ScMoFeRu3Ga2 (Cmme) by GGA-PBEsol -> average volume per atom 14 Å³/atom
SrYO(BO3) (Amm2) by r2SCAN meta-GGA -> average volume per atom 14 Å³/atom